HSE06 run on cryolite-type Na₃FeF₆, neutral hydrogen at an interstitial site (Hᵢ), 40-atom cell, from the pure elements (remark: doubtful: it includes the strain energy of another functional's geometry) finished: formation energy = 1.10 eV